First-principles data

When Al2In2PAsSb2 [Fmm2] (+1% uniaxial strain along [100]) is calculated with HSE, the volume is 28.0 Å³ per atom.
When tetragonal ordered HgSn0.5Si0.5P2 [I-4] is calculated with N12, the CBM effective mass is 0.08 mₑ.
When rhombohedral InGa6P7 [R3m] (+2% biaxial (0001) strain at constant perpendicular cell length) is calculated with MACE-MPA-0 (machine-learned potential) (remark: without LO-TO splitting), the highest-frequency Γ mode without LO–TO splitting is 351 1/cm.
When orthorhombic Hf3Ru6In2Ga [Immm] is calculated with optB88-vdW (remark: doubtful: it includes the strain energy of another functional's geometry), the mixing energy relative to HfRu2In and HfRu2Ga in the Fm-3m structure is 5.853 meV/atom.
We ran AM05 on orthorhombic La2CP3 [Imm2] (cell parameters taken from La2B3C) and found that its density of electronic states g(E) within roughly 0.2 eV on either side of the Fermi level is 0.407 states/eV per atom.
When monoclinic InHBr [C2/m] is calculated with HSE, the computed energy band gap is 2.50 eV.
We ran MACE-MPA-0 (machine-learned potential) on rhombohedral Ag5Sn [R32] and found that its lowest q = 0 optical phonon frequency ν_opt (minus sign if imaginary) is 54.66 1/cm.
When orthorhombic Sr2AuSb [Amm2] is calculated with PBEsol+D3(BJ) (remark: doubtful: it includes the strain energy of another functional's geometry), the relative total energy (Fm-3m phase taken as zero) is 72.37 meV/atom.
We ran PET-OMat-S (machine-learned potential) on tetragonal CsZn4BiAs2 [P4/mmm] (uniaxially strained by +2% along [001]) and found that its volume is 26.7 Å³ per atom.
We ran PET-OMat-S (machine-learned potential) on rhombohedral LaPd2Al [R-3m] and found that its heat of formation is -0.89 eV atom⁻¹.
We ran GGA-PBEsol on monoclinic Be3Zn3TeSe5 [Cm] (remark: doubtful: it relaxed to a cell whose proportions differ from the given one's by over 8%) and found that its ε∞ (isotropic average) is 7.026 and its mean long-wavelength refractive index is 2.651.
We ran GGA-PBEsol on A15 Zr3Sn and found that its density of electronic states g(E) within roughly 0.2 eV on either side of the Fermi level is 1.380 states/eV per atom.
We ran GGA-PBEsol on Rb2MnCl4Br2 [I4/mmm] and found that its lowest q = 0 optical phonon frequency ν_opt (minus sign if imaginary) is 32.37 1/cm.
We ran HSE on orthorhombic Cu2ZnTiS2Se2 [Fmm2] and found that its computed direct gap Eg,dir is 1.619 eV.
When tetragonal AuInSn [P4/nmm] is calculated with AM05, the density of electronic states g(E) within roughly 0.2 eV on either side of the Fermi level is 0.370 states/eV per atom.
We ran GGA-PBEsol on orthorhombic MgIr3 [Imm2] (ε_biax = -2.25% in the (001) plane) and found that its density of electronic states g(E) within roughly 0.2 eV on either side of the Fermi level is 0.452 states/eV per atom, its ⟨vF⟩ is 5.710 10⁵ m/s, its E_strain is 24.88 meV/atom and its average in-plane stress (tensile positive) is -13.02 GPa.
When monoclinic CsRb2NbSe3Te [Cm] is calculated with PET-OMat-S (machine-learned potential), the volume is 41.7 Å³ per atom.
When monoclinic Zn2PCl2 [C2/m] is calculated with MS0 (remark: doubtful: the cell isn't fully relaxed), the computed energy band gap is 2.98 eV.
We ran r2SCAN+rVV10 on trigonal SnGeTe3 [P-31m] and found that its heat of formation is -0.16 eV atom⁻¹.
We ran rev-vdW-DF2 on trigonal InGeAsS [P3m1] (remark: without LO-TO splitting) and found that its highest-frequency Γ mode without LO–TO splitting is 281 1/cm.
We ran r²SCAN on Ti2Rh2SbAs [P-4m2] and found that its heat of formation is -0.96 eV atom⁻¹.
We ran r2SCAN+D3(BJ)-ATM on trigonal ordered TiS1.25Te0.75 [P3m1] (uniaxially strained by -1.2% along [11-20]) and found that its density of electronic states g(E) within roughly 0.4 eV on either side of the Fermi level is 0.454 states/eV per atom, its E_strain is 0.941 meV/atom and its σ (uniaxial, tension positive) is -1.111 GPa.
When monoclinic HfZrSnS6 [Cm] is calculated with r2SCAN+D3(BJ), the shortest Zr nearest-neighbour distance is 2.525 Å and the longest center-to-vertex distance in the Zr coordination polyhedron is 2.650 Å.
We ran mTASK on rhombohedral Ga2Al3P2Bi3 [R3m] and found that its mh* (harmonic average over directions) is 0.081 mₑ.